| formula | symmetry | case | theory | CQ(²⁵Mg) [MHz] | site spin magnetisation (Voronoi-cell integration) [electrons] |
|---|---|---|---|---|---|
| cubic magnesium oxide MgO | Fm-3m | nearest-neighbor V_{O}–Ti_{Mg} pair, charge 0, spin 1, about C4v symmetry, nucleus: Mg with 5 O at 2.09 to 2.11 Å, 4.08 Å from the atom with the most spin | PBEsol on HSE06 geometries | 2.21 | -0.025 |